Compound	System	Method	Result
SiCl3OCH3(ads) → SiCl2OCH3(ads) + Cl(ads) on Si-terminated TaSi2(10-12)	-	harmonic transition-state theory on RPBE//rev-vdW-DF2	log10 of the reverse rate coefficient in s⁻¹ per surface site at 300 °C, for unit coverages of the reacting species -0.8; common logarithm of the reaction probability per molecule striking the surface from the gas at 300 °C -13.8
first transition state in the aqueous cleavage of the Si-O bond of Si(OH)3-OGa(OH)2(H2O) (a cluster model of a silicate of Ga) by OH⁻	3 further explicit waters, etchant at 1 mol/L, associative path; at this point: Si-O forms and 2 H transfers	B3LYP-D4/C-PCM	length of the Si–O bond to the leaving group 1.678 angstrom; imaginary frequency magnitude 296 cm⁻¹; internuclear distance of the nascent Si–O bond 1.867 angstrom; ∠(incoming group···central atom–leaving group) 89 deg